Simulation summary

Fe5Co4B2 (I41/amd) by r2SCAN => ΔH<sub>f</sub> -0.20 eV atom⁻¹